Compound; Symmetry; System; experiment; Theory; Result
ordered InP0.5Sb0.5; No. 160; -; -; r2SCAN meta-GGA; "density 5.237 g/cm³; mean distance to the nearest neighbour 2.632 Å; lattice constant a 4.402 Å; lattice constant c 21.68 Å; mean distance from the In site to its 4 nearest neighbours 2.704 Å"
Al5 Cd1 Cu3 Mn3; No. 99; -; -; DFT (PBEsol); "density 6.303 g/cm³; mean distance to the nearest neighbour 2.574 Å; lattice constant a 2.808 Å; lattice constant c 20.15 Å; mean distance from the Cd site to its 12 nearest neighbours 2.810 Å"
As1 Lu3 Se3; No. 160; -; -; r2SCAN meta-GGA; "density 8.313 g/cm³; mean distance to the nearest neighbour 2.765 Å; lattice constant a 8.680 Å; lattice constant c 7.684 Å; mean distance from the Lu site to its 14 nearest neighbours 3.410 Å"
rock-salt ScSb; No. 225; -; a = 5.86 Å (rock-salt); DFT (PBE); "density 5.416 g/cm³; mean distance to the nearest neighbour 2.946 Å; lattice constant a 5.891 Å; mean distance from the Sb site to its 6 nearest neighbours 2.946 Å"
anatase TiO2; I41/amd; -; density 3.9 g/cm³ (anatase, specific gravity), a = 3.79, c = 9.51 Å (anatase); DFT (PBEsol); "density 3.896 g/cm³; mean distance to the nearest neighbour 1.930 Å; lattice constant a 3.773 Å; lattice constant c 9.564 Å; mean distance from the Ti site to its 6 nearest neighbours 1.948 Å"
LiAu2; Cmmm; -; -; DFT (PBEsol); "density 13.08 g/cm³; mean distance to the nearest neighbour 2.695 Å; lattice constant b 7.807 Å; lattice constant c 2.727 Å; mean distance from the Li site to its 14 nearest neighbours 2.968 Å"
Al3 Cu2; No. 164; -; a = 4.106, c = 5.094 Å (τ3); DFT (PBE); "density 4.621 g/cm³; mean distance to the nearest neighbour 2.475 Å; lattice constant a 4.139 Å; lattice constant c 5.040 Å; mean distance from the Cu site to its 11 nearest neighbours 2.635 Å"
Cd1 P2 Ti1; No. 160; -; -; DFT (PBEsol); "density 4.053 g/cm³; mean distance to the nearest neighbour 2.370 Å; lattice constant a 4.127 Å; lattice constant c 18.52 Å; mean distance from the P site to its first shell of neighbours 2.785 Å"
Al1 As3 In4 N2; No. 160; -; -; DFT (PBE); "density 5.456 g/cm³; mean distance to the nearest neighbour 2.360 Å; lattice constant a 3.938 Å; lattice constant c 50.24 Å; mean distance from the N site to its 4 nearest neighbours 2.293 Å"
Cd1 La1 O4 Y1; No. 107; -; -; DFT (PBE); "density 6.176 g/cm³; mean distance to the nearest neighbour 2.130 Å; lattice constant a 4.131 Å; lattice constant c 12.74 Å; mean distance from the Cd site to its 6 nearest neighbours 2.264 Å"
ordered Sn0.375Si0.125Ge0.5; No. 215; -2.4% biaxial strain in the (001) plane; -; DFT (PBEsol); "density 5.430 g/cm³; mean distance to the nearest neighbour 2.494 Å; shortest distance from Si to its first shell of neighbours 2.426 Å; longest distance from Si to its first shell of neighbours 2.426 Å; strain normal to the (001) plane 2.136 %"
CsCl-type PtAl; -; -; PtAl (P213): density 12.8 g/cm³ (X-ray); DFT (PBE); "density 12.51 g/cm³; mean distance to the nearest neighbour 2.675 Å; lattice constant a 3.089 Å; mean distance from the Pt site to its 8 nearest neighbours 2.675 Å"
Al2 C3 N3 Nb8; No. 164; -; -; DFT (PBE); "density 7.103 g/cm³; mean distance to the nearest neighbour 2.265 Å; lattice constant a 3.113 Å; lattice constant c 24.38 Å; mean distance from the Nb site to its first shell of neighbours 2.206 Å"
Cd1 O2 Sn1; No. 99; -; -; PBE+D3(BJ); "density 6.415 g/cm³; mean distance to the nearest neighbour 2.221 Å; lattice constant c 4.326 Å; mean distance from the Cd site to its 4 nearest neighbours 2.243 Å"
ordered Cd0.25Zn0.75S0.75Se0.25; No. 156; -; -; DFT (PBEsol); "density 4.718 g/cm³; mean distance to the nearest neighbour 2.351 Å; lattice constant a 3.904 Å; lattice constant c 12.90 Å; mean distance from the Cd site to its 4 nearest neighbours 2.507 Å"
ordered PbSe0.5Te0.5; No. 166; -; -; DFT (PBEsol); "density 8.411 g/cm³; mean distance to the nearest neighbour 3.097 Å; lattice constant a 4.426 Å; lattice constant c 21.68 Å; mean distance from the Pb site to its 6 nearest neighbours 3.131 Å"